When Co₃Li₆O₇ (P-31m, No. 162) is calculated with r²SCAN, the E_form is -1.68 eV/atom. We ran PBE on Rh₄MgSbAs₂ (P4/mmm, No. 123) and found that its cell volume per atom is 17.8 A^3/atom. We ran r²SCAN on LiCr5S8 (F-43m) and found that its volumetric mass density is 3.44 g/cm³, its ΔE vs. competing phases is 57 meV per atom, its atomisation energy per atom is 4.10 eV/atom and its density of states at the Fermi level is 0.39 per eV per atom. We ran r²SCAN on CrRb₂Te₂ (Ibam, No. 72) and found that its maximum local magnetic moment is 3.72 Bohr magnetons, its μ_0M_s is 0.23 T, its magnitude of the spin polarization at the Fermi level is 100 % and its magnetic energy difference ΔE = E_other − E_FM (lowest-energy other order) is 8 meV per magnetic atom. When CuZnO₂H₂F₂ (Fdd2, No. 43) is calculated with a test of r²SCAN+rVV10's magnetic order (no splitting calculated), the average altermagnetic splitting ⟨ΔE⟩ from HSE06 is 0.000 eV. When RbRhF3 (Pm-3m) is calculated with r²SCAN, the theoretical band gap E_g is 0.00 eV. We ran HSEsol on TaAgRb₂S₄ (I-4, No. 82) and found that its net magnetization is 0.00 μ_B/atom. When Lu₂EuO₄ (Cmcm, No. 63) is calculated with r²SCAN, the cell volume per atom is 13.9 A^3/atom. We ran PBE on Ir3Sn3Si4 (Im-3m) and found that its cell volume per atom is 17.6 A^3/atom. We ran r²SCAN on CuCo₆Fe (R-3m, No. 166) and found that its E_form is 0.03 eV/atom. We ran r²SCAN+U on potassium tetrafluoroferrate(III) (KFeF₄) (I4₁/a, No. 88) and found that its volumetric mass density is 3.01 g/cm³ and its ΔE vs. competing phases is 78 meV per atom. When CaCdSi₂O₈H₄ (P1, No. 1) is calculated with r²SCAN, the net magnetization is 0.00 μ_B/atom. We ran r²SCAN on PtCdF₄ (I4/mcm, No. 140) and found that its net magnetization is 0.00 μ_B/atom. We ran PBE on Ga₃PdSm (I4mm, No. 107) and found that its cell volume per atom is 19.6 A^3/atom. We ran r²SCAN+U on ScCoI₄F (P-42c, No. 112) and found that its E_form is -1.46 eV/atom. We ran r²SCAN+U on MnB₂O₄ (P2₁, No. 4) and found that its net magnetization is 0.00 μ_B/atom.